Calculated properties

At the r2SCAN+rVV10 with HSE06 band edges level, Cmcm TiSi2(001) on F-43m CdTe(110) (remark: this method failed a lab check: a barrier's change between two metals on one substrate) shows an Ec − EF at the interface of 0.18 eV and an EF − Ev at the interface of 1.11 eV. At the HSE06 hybrid DFT level, As in place of Ge or Si at the interface of SiO2 on Si0.75Ge0.25(001) (1.66×10¹⁴ per cm²) (remark: a nearly equal site gives another shift; energies inside the oxide are probably several eV too high; an idealized interface; this method failed its lab check) shows a site energy when replacing germanium in the interior of Si0.75Ge0.25, with the main interface site taken as zero of -0.11 eV, a ΔE (substituting for Si in Si0.75Ge0.25 atomic layer 2, relative to the main interface site) of 0.05 eV, a ΔE (substituting for Ge in Si0.75Ge0.25 atomic layer 2, relative to the main interface site) of 0.00 eV and a site energy when replacing silicon in the interior of SiO2, with the main interface site taken as zero of 6.16 eV. At the r2SCAN+rVV10 with HSE06 band edges level, P-4m2 InGaSb2(001) [zincblende (100)] with an I4/m Nb4N5(100) overlayer (remark: this method failed a lab check: a barrier's change between two metals on one substrate) shows an Ec − EF at the interface of 0.02 eV and an EF − Ev at the interface of 0.09 eV. At the r2SCAN meta-GGA level, Sn_Ge substitutional impurity at the NiGe(212)∥Ge(001) interface (1.55×10¹⁴ per cm²) (remark: the contact is strongly strained; an idealized interface; this method failed its lab check) shows a site energy when replacing germanium in the interior of NiGe, with the main interface site taken as zero of 0.44 eV. At the HSE06+SOC level, In0.5Al0.5As0.3125P0.6875/Ge on a (110) MgS substrate shows an Ev(In0.5Al0.5As0.3125P0.6875) - Ev(Ge) of -1.034 eV, a computed band gap of In0.5Al0.5As0.3125P0.6875 of 1.868 eV and a computed band gap of Ge of 0.713 eV. At the HSE06 hybrid DFT level, Se substituting for Ge or Si at the interface between Si0.5Ge0.5 and the Ge(001) substrate (1.55×10¹⁴ per cm²) (remark: the alloy is an ordered stand-in) shows a solute segregation energy ΔE_seg referenced to a bulk-like site in Ge of -0.18 eV, a segregation energy E_seg from the Si0.5Ge0.5 interior of 0.04 eV and a partition energy ΔE_part (Si0.5Ge0.5 − Ge) of -0.22 eV. According to r2SCAN+rVV10, the ε-TaN-type TaN(11−20)–Cr(110) interface has an interface separation energy of 3.37 J/m2, an adhesion energy Wad (capped at twice the metal's surface energy) of 3.37 J/m2, a contact angle of 86 ° and a vertical distance across the interface of 1.69 Å. According to r2SCAN+rVV10, monolayer HfS2 on Bi(0001) has an energy per unit area to separate the interface into unrelaxed slabs of 0.295 J/m2, an out-of-plane spacing between the 2D layer and the electrode of 3.158 Å, a contact work function of 4.220 eV and a vacuum level shift on adding the 2D layer of 0.857 eV. According to HSE06+SOC, Al0.75In0.25N/In0.0625Al0.0625Ga0.875N on a (0001) GaN substrate has an Ec(In0.0625Al0.0625Ga0.875N) - Ec(In0.25Al0.75N) of -0.209 eV, a computed band gap of Al0.75In0.25N of 3.569 eV and a computed band gap of In0.0625Al0.0625Ga0.875N of 3.071 eV. According to r2SCAN with hybrid band edges, amorphous Zn0.9Y0.1O1.05 on 4H-SiC (remark: a learned potential made the glass; this method failed a lab check: barrier for electrons) has a ΔEc (barrier for electrons) of -1.735 eV. According to HSE06 hybrid DFT, Ti_Ni substitutional defect at the interface between NiSi2(001) and Si(001) (1.69×10¹⁴ per cm²) (remark: another sort of site lies lower; an idealized interface; the same calculation in r2SCAN failed its lab check) has a segregation energy E_seg from the NiSi2 interior of 0.18 eV and a ΔφBn, doped minus clean interface of -0.05 eV. According to r2SCAN meta-GGA, Al in place of Si at the interface of NiSi(001) on Si(001) (1.12×10¹⁴ per cm²) (remark: an idealized interface; this method failed its lab check) has a ΔφBn, doped minus clean interface of -0.01 eV.